Calculated properties

K4ZnBiSb in R3m | SCAN+rVV10 | mixing enthalpy with respect to R3̄m K₄ZnSb₂ and R3̄m K₄ZnBi₂: 0.796 meV per atom